Computed values

Calculations on Pd3PtIn2Te6 [P-3m1] with r2SCAN+rVV10 yield a Pd 4d orbital occupancy per atom of 9.2, an occupied Pd 4d band centre relative to E_F of -3.85 eV, a Pt 5d orbital occupancy per atom of 8.9, an occupied Pt 5d band centre relative to E_F of -4.05 eV, an In 5s orbital occupancy per atom of 1.6 and an occupied In 5s band centre relative to E_F of -4.73 eV.
Calculations on Cr3GeC [Cmcm] with r²SCAN yield a C 2p orbital occupancy per atom of 3.3 and an occupied C 2p band centre relative to E_F of -4.86 eV.
Calculations on Sr2Rh2As [C2/c] with r²SCAN yield a Rh 4d orbital occupancy per atom of 8.7, an occupied Rh 4d band centre relative to E_F of -2.12 eV, an As 4s orbital occupancy per atom of 1.7, an occupied As 4s band centre relative to E_F of -11.75 eV, an As 4p orbital occupancy per atom of 3.8 and an occupied As 4p band centre relative to E_F of -4.04 eV.
With r²SCAN, we obtain for Ca3Ga8Al3 [Immm] a Ga 4s orbital occupancy per atom of 1.1, an occupied Ga 4s band centre relative to E_F of -6.66 eV, a Ga 4p orbital occupancy per atom of 2.4, an occupied Ga 4p band centre relative to E_F of -3.48 eV, an Al 3p orbital occupancy per atom of 2.2 and an occupied Al 3p band centre relative to E_F of -3.86 eV.
With r²SCAN, we obtain for Y2CO [C2/c] an Y 4d orbital occupancy per atom of 1.7, an occupied Y 4d band centre relative to E_F of -2.71 eV, a C 2p orbital occupancy per atom of 3.4, an occupied C 2p band centre relative to E_F of -1.20 eV, an O 2p orbital occupancy per atom of 4.9 and an occupied O 2p band centre relative to E_F of -4.60 eV.
Calculations on PtCu2Au intermetallic [Fm-3m] with r²SCAN yield a Pt 5d orbital occupancy per atom of 9.3, an occupied Pt 5d band centre relative to E_F of -2.96 eV, a Cu 3d orbital occupancy per atom of 9.8, an occupied Cu 3d band centre relative to E_F of -2.45 eV, an Au 5d orbital occupancy per atom of 9.7 and an occupied Au 5d band centre relative to E_F of -4.84 eV.
Calculations on the scandium zirconium germanide ScZrGe2 [P2/c] with r²SCAN yield a Ge 4p orbital occupancy per atom of 3.0 and an occupied Ge 4p band centre relative to E_F of -3.18 eV.
Calculations on IrZrLa2P2O2 [P-4m2] with r²SCAN yield a La 5d orbital occupancy per atom of 1.4, an occupied La 5d band centre relative to E_F of -4.23 eV, a La 4f orbital occupancy per atom of 0.2, an occupied La 4f band centre relative to E_F of -3.38 eV, a Zr 4d orbital occupancy per atom of 3.1 and an occupied Zr 4d band centre relative to E_F of -3.08 eV.
With r²SCAN, we obtain for CuFeCrSe4 [P4122] a Se 4p orbital occupancy per atom of 4.6 and an occupied Se 4p band centre relative to E_F of -3.61 eV.
Calculations on Tb2Co3Ga9 intermetallic [Cmcm] with r²SCAN yield a Tb 5d orbital occupancy per atom of 2.5, an occupied Tb 5d band centre relative to E_F of -2.78 eV, a Co 3d orbital occupancy per atom of 8.0, an occupied Co 3d band centre relative to E_F of -1.43 eV, a Ga 4s orbital occupancy per atom of 1.0 and an occupied Ga 4s band centre relative to E_F of -6.62 eV.
Calculations on VNi5Rh6 intermetallic [Immm] with r²SCAN yield a V 3d orbital occupancy per atom of 3.8, an occupied V 3d band centre relative to E_F of -2.50 eV, a Ni 3d orbital occupancy per atom of 8.7, an occupied Ni 3d band centre relative to E_F of -2.18 eV, a Rh 4d orbital occupancy per atom of 8.3 and an occupied Rh 4d band centre relative to E_F of -3.01 eV.
Calculations on ordered Zr0.5Ti1.5Sb [Pmc21] with r²SCAN yield a Sb 5p orbital occupancy per atom of 3.7 and an occupied Sb 5p band centre relative to E_F of -3.96 eV.
With r²SCAN, we obtain for SrY5S6 [C2/m] an Y 4d orbital occupancy per atom of 2.2, a S 3p orbital occupancy per atom of 4.8 and an occupied S 3p band centre relative to E_F of -5.39 eV.
Calculations on the strontium cobalt gallium boride SrCo2Ga2B [P4/mmm] with r²SCAN yield a B 2p orbital occupancy per atom of 2.5 and an occupied B 2p band centre relative to E_F of -3.40 eV.
Calculations on the magnesium silver antimonide MgAg14Sb [Amm2] with r²SCAN yield an Ag 4d orbital occupancy per atom of 9.9, an occupied Ag 4d band centre relative to E_F of -4.82 eV, a Sb 5s orbital occupancy per atom of 1.8, an occupied Sb 5s band centre relative to E_F of -9.74 eV, a Sb 5p orbital occupancy per atom of 4.0 and an occupied Sb 5p band centre relative to E_F of -3.89 eV.
Calculations on C30H35N3O4 [P1] with r2SCAN+rVV10 yield a C 2p orbital occupancy per atom of 2.8, a barycentre of the filled part of the C 2p band referenced to the valence band edge E_v of -5.24 eV, a H 1s orbital occupancy per atom of 0.7, a barycentre of the filled part of the H 1s band referenced to the valence band edge E_v of -5.79 eV, an O 2p orbital occupancy per atom of 4.5 and a barycentre of the filled part of the O 2p band referenced to the valence band edge E_v of -4.44 eV.
With r2SCAN+rVV10, we obtain for Cs4AcO4 [C2/m] an O 2p orbital occupancy per atom of 5.0 and a barycentre of the filled part of the O 2p band referenced to the valence band edge E_v of -1.07 eV.
With r²SCAN, we obtain for the yttrium rhodium iridium boride Y2RhIr4B4 [Fmmm] an Y 4d orbital occupancy per atom of 2.0, an occupied Y 4d band centre relative to E_F of -3.37 eV, a Rh 4d orbital occupancy per atom of 8.2, an occupied Rh 4d band centre relative to E_F of -3.71 eV, an Ir 5d orbital occupancy per atom of 7.8 and an occupied Ir 5d band centre relative to E_F of -4.22 eV.
With r²SCAN, we obtain for the nickel zinc boride Ni3ZnB [Pmma] a Ni 3d orbital occupancy per atom of 8.9, an occupied Ni 3d band centre relative to E_F of -2.11 eV, a Zn 3d orbital occupancy per atom of 10, an occupied Zn 3d band centre relative to E_F of -7.47 eV, a B 2p orbital occupancy per atom of 2.8 and an occupied B 2p band centre relative to E_F of -4.81 eV.
With r²SCAN, we obtain for the calcium silver fluoride CaAg6F8 [R-3] an Ag 4d orbital occupancy per atom of 9.9, a barycentre of the filled part of the Ag 4d band referenced to the valence band edge E_v of -1.24 eV, a F 2p orbital occupancy per atom of 5.7 and a barycentre of the filled part of the F 2p band referenced to the valence band edge E_v of -3.32 eV.
With r²SCAN, we obtain for the lithium indium rhodium oxide Li4InRh3O8 [R-3m] an In 5s orbital occupancy per atom of 0.6, a barycentre of the filled part of the In 5s band referenced to the valence band edge E_v of -5.92 eV, an In 5p orbital occupancy per atom of 0.7, a barycentre of the filled part of the In 5p band referenced to the valence band edge E_v of -5.33 eV, a Rh 4d orbital occupancy per atom of 7.4 and a barycentre of the filled part of the Rh 4d band referenced to the valence band edge E_v of -2.34 eV.
With r²SCAN, we obtain for La5Ir2Sn2 intermetallic [Cmce] a La 5d orbital occupancy per atom of 2.1, an occupied La 5d band centre relative to E_F of -2.06 eV, a La 4f orbital occupancy per atom of 0.2, an occupied La 4f band centre relative to E_F of -1.68 eV, an Ir 5d orbital occupancy per atom of 8.0 and an occupied Ir 5d band centre relative to E_F of -2.49 eV.
Calculations on Ca4PtCu3 intermetallic [Pmm2] with r²SCAN yield a Pt 5d orbital occupancy per atom of 9.5, an occupied Pt 5d band centre relative to E_F of -3.10 eV, a Cu 3d orbital occupancy per atom of 9.9 and an occupied Cu 3d band centre relative to E_F of -2.99 eV.
With r²SCAN, we obtain for YAuIn2 [Cmcm] an Y 4d orbital occupancy per atom of 2.1, an occupied Y 4d band centre relative to E_F of -2.47 eV, an Au 5d orbital occupancy per atom of 9.5, an occupied Au 5d band centre relative to E_F of -5.44 eV, an In 5s orbital occupancy per atom of 1.1 and an occupied In 5s band centre relative to E_F of -6.36 eV.
With r²SCAN, we obtain for CaMgIn6 intermetallic [P-6m2] an In 5s orbital occupancy per atom of 1.3, an occupied In 5s band centre relative to E_F of -4.97 eV, an In 5p orbital occupancy per atom of 2.1 and an occupied In 5p band centre relative to E_F of -3.11 eV.
With r²SCAN, we obtain for the barium strontium zinc fluoride Ba2SrZn3F12 [R-3m] a Ba 5p orbital occupancy per atom of 5.9, a barycentre of the filled part of the Ba 5p band referenced to the valence band edge E_v of -10.06 eV, a Zn 3d orbital occupancy per atom of 10, a barycentre of the filled part of the Zn 3d band referenced to the valence band edge E_v of -2.98 eV, a F 2p orbital occupancy per atom of 5.8 and a barycentre of the filled part of the F 2p band referenced to the valence band edge E_v of -2.57 eV.
With r²SCAN, we obtain for BaCuZn [P63/mmc] a Ba 5p orbital occupancy per atom of 6.0, an occupied Ba 5p band centre relative to E_F of -13.94 eV, a Cu 3d orbital occupancy per atom of 9.9, an occupied Cu 3d band centre relative to E_F of -2.92 eV, a Zn 3d orbital occupancy per atom of 10 and an occupied Zn 3d band centre relative to E_F of -7.48 eV.
Calculations on LaSiF7 [P21/c] with r²SCAN yield a F 2p orbital occupancy per atom of 5.6 and a barycentre of the filled part of the F 2p band referenced to the valence band edge E_v of -1.68 eV.
Calculations on Tl2MgSnS4 [I-42m] with r2SCAN+rVV10 yield a Tl 6s orbital occupancy per atom of 1.8, a barycentre of the filled part of the Tl 6s band referenced to the valence band edge E_v of -4.35 eV, a Tl 6p orbital occupancy per atom of 1.0, a Sn 5s orbital occupancy per atom of 1.2, a barycentre of the filled part of the Sn 5s band referenced to the valence band edge E_v of -8.54 eV and a Sn 5p orbital occupancy per atom of 2.0.
With r²SCAN, we obtain for Y4Ag3Au intermetallic [P4/mmm] an Y 4d orbital occupancy per atom of 2.1, an occupied Y 4d band centre relative to E_F of -2.08 eV, an Ag 4d orbital occupancy per atom of 9.7, an occupied Ag 4d band centre relative to E_F of -5.22 eV, an Au 5d orbital occupancy per atom of 9.6 and an occupied Au 5d band centre relative to E_F of -5.07 eV.
Calculations on Ba8Sb5H [I-4] with r2SCAN+rVV10 yield a Ba 5p orbital occupancy per atom of 6.0, a barycentre of the filled part of the Ba 5p band referenced to the valence band edge E_v of -13.49 eV, a Sb 5s orbital occupancy per atom of 1.8, a barycentre of the filled part of the Sb 5s band referenced to the valence band edge E_v of -7.70 eV, a Sb 5p orbital occupancy per atom of 5.0 and a barycentre of the filled part of the Sb 5p band referenced to the valence band edge E_v of -0.90 eV.
With r²SCAN, we obtain for the strontium palladium gallium silicide Sr2Pd6GaSi [C2/m] a Pd 4d orbital occupancy per atom of 9.5, an occupied Pd 4d band centre relative to E_F of -2.96 eV, a Ga 4s orbital occupancy per atom of 1.3, an occupied Ga 4s band centre relative to E_F of -6.83 eV, a Ga 4p orbital occupancy per atom of 2.4 and an occupied Ga 4p band centre relative to E_F of -2.68 eV.